DFT results

DFT-LDA predicts that wurtzite ZnS with Ca on 41.7% of the cation sites (stress-free, one quasi-random Zn28Ca20S48 cell) (remark: not checked against measurements) has a longitudinal sound speed along c at open circuit of 4.61 km/s.

HSE06 hybrid DFT gives wurtzite ZnO with Ga on 12.5% of the cation sites and compensating vacancies on 6.25% of the cation sites (stress-free, one quasi-random Zn39Ga6O48 cell) (remark: not checked against measurements) a longitudinal sound speed along c at open circuit of 6.02 km/s.

r2SCAN meta-GGA gives aluminum-doped wurtzite ZnO (4.17% of the cation sites) with 2.08% compensating cation vacancies (zero pressure, one Zn45Al2O48 SQS) (remark: not checked against measurements) a longitudinal sound speed along c at open circuit of 6.41 km/s.

HSE06 hybrid DFT predicts that wurtzite GaN with Fe on 16.7% of the cation sites (stress-free, one quasi-random Ga40Fe8N48 cell) (remark: not checked against measurements; an electronic state is unsure) has a longitudinal sound speed along c at open circuit of 8.00 km/s.

HSE06 hybrid DFT predicts that wurtzite GaN co-doped with Mg (12.5% of cation sites) and W (4.17% of cation sites) (zero pressure, one Ga40Mg6W2N48 SQS) (remark: not checked against measurements) has a longitudinal sound speed along c at open circuit of 7.50 km/s.

r2SCAN meta-GGA predicts that wurtzite GaN co-doped with Be (8.33% of cation sites) and Hf (8.33% of cation sites) (zero pressure, one Ga40Be4Hf4N48 SQS) (remark: not checked against measurements) has a longitudinal sound speed along c at open circuit of 7.43 km/s.

DFT-LDA gives wurtzite ZnS doped with 8.33% Cd on the cation sites (zero pressure, one Zn44Cd4S48 SQS) (remark: not checked against measurements) a longitudinal sound speed along c at open circuit of 5.96 km/s.